Calculated properties

Within r2SCAN+rVV10, CoTiO3 in R-3 is found to have a net spin moment of 0.00 μB/atom.
Within r2SCAN, Ru₂CaSiC in No. 63 is found to have a net spin moment of 0.00 μB/atom.
TaNb₂Au intermetallic in No. 65 was studied in r2SCAN, where its net spin moment equals 0.00 μB/atom.
Within HSE06, radium zirconium titanium oxide (Ra₄ZrTi₃O₁₂) in No. 107 is found to have a net spin moment of 0.00 μB/atom.
Within r2SCAN+U, copper vanadium oxide (CuV₅O₁₂) in No. 5 (remark: the magnetic order is undecided) is found to have a net spin moment of 0.11 μB/atom.
Within revTPSS, nickel antimonide (Ni₃Sb) in No. 59 is found to have a net spin moment of 0.00 μB/atom.
barium yttrium oxide (BaY₂O₄) in No. 62 was studied in HSE06, where its net spin moment equals 0.00 μB/atom.
Within r2SCAN, Mg₃Se₂S in No. 36 is found to have a net spin moment of 0.00 μB/atom.
Within SCAN, AlSi₃C₃N in No. 6 is found to have a net spin moment of 0.00 μB/atom.
Within r2SCAN, Ho₅AsS₅ in No. 12 (remark: 4f moments left out) is found to have a net spin moment of 0.00 μB/atom.
aluminum hafnium fluoride (Al₂HfF₆) in No. 164 was studied in HSE06+D3, where its net spin moment equals 0.00 μB/atom.
Within r2SCAN, titanium tantalum carbide (TiTa₅C₃) in No. 12 is found to have a net spin moment of 0.00 μB/atom.
Within HSE06, HgAg₂SiSeS₃ in No. 31 is found to have a net spin moment of 0.00 μB/atom.
Ba₂Ag₂Sn intermetallic in No. 71 was studied in r2SCAN, where its net spin moment equals 0.00 μB/atom.
Within r2SCAN+rVV10, NbSeSCl₂ in No. 2 is found to have a net spin moment of 0.00 μB/atom.
SrAs₂P in No. 12 was studied in r2SCAN+rVV10, where its net spin moment equals 0.00 μB/atom.
Within r2SCAN+rVV10, silver cadmium aluminum telluride (AgCdAlTe₃) in No. 8 is found to have a net spin moment of 0.00 μB/atom.
bismuth tin telluride (Bi₂Sn₃Te₆) in No. 166 was studied in r2SCAN+rVV10, where its net spin moment equals 0.00 μB/atom.
Within LDA, NiAuBi₂ intermetallic in No. 164 is found to have a net spin moment of 0.00 μB/atom.
Within r2SCAN, YAg₄Zn₂ intermetallic in No. 139 is found to have a net spin moment of 0.00 μB/atom.
Ga₅Lu₃O₁₂ garnet was studied in r2SCAN, where its net spin moment equals 0.00 μB/atom.
Within r2SCAN, Y₄PdCd intermetallic in No. 216 is found to have a net spin moment of 0.00 μB/atom.
Within r2SCAN, Sr3PdP4 in Immm is found to have a net spin moment of 0.00 μB/atom.
indium niobium oxide (InNb₃O₉) in No. 26 was studied in r2SCAN, where its net spin moment equals 0.00 μB/atom.